First-principles data

Crystal  Case  Method  Remark  Result
V_In–3H complex near the interface of a-HfO<sub>2</sub> on a-In<sub>3</sub>GaZn<sub>2</sub>O<sub>8</sub>  d<sub>int</sub> = 3.2 Å (in a-In<sub>3</sub>GaZn<sub>2</sub>O<sub>8</sub>, from interface #1)  HISS  one site in one model; the same calculation in HSE06 missed its lab check  transition level above valence band of amorphous In3GaZn2O8 (+2/0) 1.00 eV
V_In with added H near the a-Al<sub>2</sub>O<sub>3</sub>/a-In<sub>3</sub>GaZn<sub>2</sub>O<sub>8</sub> interface  d<sub>int</sub> = 2.3 Å (in a-In<sub>3</sub>GaZn<sub>2</sub>O<sub>8</sub>, from interface #1)  HISS  one site in one model; the glass itself may hold the carrier; the defect moves or rebonds away from this site; includes a wider rearrangement of the stack; the same calculation in HSE06 missed its lab check  transition level above valence band of amorphous In3GaZn2O8 (0/-2) 2.21 eV